transition-state theory on optB88-vdW//r2SCAN+rVV10 run on amorphous Si3N4 with 4.3 NH2 and 4.3 NH per nm², reaction [C5H7O2]* + Ru(dmpd)2 → dmpd* + [C5H7O2]Ru(dmpd) (Ru(dmpd)2 = bis(2,4-dimethylpentadienyl)ruthenium) at a full inhibitor layer of acetylacetone (enol) (bound by Hacac + NH2* → C5H7O2* + NH3; 3.4 per nm²), less one molecule per cell,, 1.16 nm² cell, gas at 10 Pa (remark: not checked against measurements; from a constrained structure, not a true saddle; its edge-sharing tetrahedra may be unusually reactive; one patch of a glass that a learned potential made; the final products' energy is unknown; the slab has a lower form; with estimated vibrations) finished: log10 of the site-normalized net reaction rate in s⁻¹ at 150 °C, with competing channels neglected = -74.2, log10 of the site-normalized net reaction rate in s⁻¹ at 250 °C, with competing channels neglected = -60.5, log10 of the site-normalized net reaction rate in s⁻¹ at 350 °C, with competing channels neglected = -51.1
transition-state theory on optB88-vdW//r2SCAN+rVV10 run on amorphous SiO2 with 4.1 OH per nm², reaction O-H* + RuO4 → O-RuO3(OH)*, 1.45 nm² cell, gas at 10 Pa (remark: r2SCAN+rVV10 missed its lab check on sticking probabilities; one patch of a glass that a learned potential made; the product can fall back, so it assumes a further step that takes 1 s; the slab has a lower form) finished: log10 of the site-normalized net reaction rate in s⁻¹ at 150 °C, with competing channels neglected = -17.9, log10 of the site-normalized net reaction rate in s⁻¹ at 250 °C, with competing channels neglected = -16.8, log10 of the site-normalized net reaction rate in s⁻¹ at 350 °C, with competing channels neglected = -16.0, log10 of the site-normalized net reaction rate in s⁻¹ at 450 °C, with competing channels neglected = -15.5